PdNiZr4Ge2Si2 (space group Cm) was studied in r²SCAN+rVV10, where its density of states within about 0.2 eV of the Fermi energy equals 0.456 states/eV per atom. Within r2SCAN meta-GGA, Cu2In (space group I4/mmm) is found to have a density of states within about 0.2 eV of the Fermi energy of 0.214 states/eV per atom, an average band velocity magnitude at E_F of 12.54 10⁵ m/s and an energy relative to the P63/mmc phase of -34.58 meV/atom. Within vdW-DF3-opt2, Cu2Cd3Ca2 (space group C2/m) is found to have a density of states within about 0.2 eV of the Fermi energy of 0.457 states/eV per atom. Mn3Ge (space group Pm-3m) (-3% uniaxial strain along [001]) was studied in PBEsol+SOC, where its density of states within about 0.2 eV of the Fermi energy equals 1.091 states/eV per atom, its largest atomic spin magnetic moment equals 1.683 μ_B and its maximum absolute local orbital moment equals 0.024 μ_B. Experimentally, unstrained Mn3Ge (D0_19, P63/mmc) has an ordered moment of 2.4 μB (for Mn, 77 K, composition Mn3.4Ge). CdGa3 (space group Cmmm) was studied in BEEF-vdW, where its density of states within about 0.2 eV of the Fermi energy equals 0.404 states/eV per atom. Mo3PtNi2 (space group Cmmm) was studied in DFT (PBEsol), where its density of states within about 0.2 eV of the Fermi energy equals 0.950 states/eV per atom. HgZnPb2Te4 (space group P2/m) (at 3 GPa) was studied in DFT (PBEsol), where its density of states within about 0.2 eV of the Fermi energy equals 0.276 states/eV per atom. Sn4Ag2Au (space group C2/m) (biaxially strained by +3% in the (001) plane) was studied in vdW-DF2, where its density of states within about 0.2 eV of the Fermi energy equals 0.425 states/eV per atom. Within M06-SX, AlMg4Ca5 (space group P4/mmm) is found to have a density of states within about 0.2 eV of the Fermi energy of 0.491 states/eV per atom. Ru3Fe (space group Pmm2) was studied in LDA (VWN), where its density of states within about 0.2 eV of the Fermi energy equals 0.941 states/eV per atom and its average band velocity magnitude at E_F equals 4.236 10⁵ m/s. Within DFT-LDA, tantalum disulfide (TaS2) (space group R-3m) (at 2 GPa) is found to have a density of states within about 0.2 eV of the Fermi energy of 0.459 states/eV per atom and an average band velocity magnitude at E_F of 5.659 10⁵ m/s. WV4C4N (space group R-3m) (at the lattice parameters of Ti4WC4N) was studied in r2SCAN meta-GGA, where its density of states within about 0.2 eV of the Fermi energy equals 0.577 states/eV per atom. MnHfC (space group P-62m) (biaxially strained by -2.4% in the (0001) plane) was studied in r2SCAN meta-GGA, where its density of states within about 0.2 eV of the Fermi energy equals 0.559 states/eV per atom, its E_strained − E_unstrained equals 26.12 meV/atom and its mean in-plane normal stress in the tension-positive convention equals -15.84 GPa. L12 Pt3Ti (uniaxial strain ∥ [001]: +1%) was studied in rMS-RPBEl (remark: doubtful), where its density of states within about 0.2 eV of the Fermi energy equals 0.360 states/eV per atom. TaReGe (space group P-62m) (on the lattice of TaCrGe) was studied in DFT (PBEsol), where its density of states within about 0.2 eV of the Fermi energy equals 0.715 states/eV per atom. Within r²SCAN+D3(BJ), Al6K (space group Pm-3m) is found to have a density of states within about 0.2 eV of the Fermi energy of 0.548 states/eV per atom.